Calculated properties

According to DFT (PBEsol), Gd2C (R-3m) has a DOS near EF (about ±0.2 eV) of 0.680 states/eV per atom, a ⟨vF⟩ of 2.829 10⁵ m/s, a spin polarisation of the electronic states near the Fermi level of 1.88 % and a largest local magnetic moment (spin contribution) of 7.077 Bohr magnetons. At the HSEsol level, MgAuSb (F-43m) (+2% biaxial strain parallel to (001), zero out-of-plane strain) shows a DOS near EF (about ±0.2 eV) of 0.110 states/eV per atom, a ΔE vs. the undeformed cell of 9.377 meV atom⁻¹ and a half-trace of the in-plane stress tensor (compression negative) of 3.282 GPa.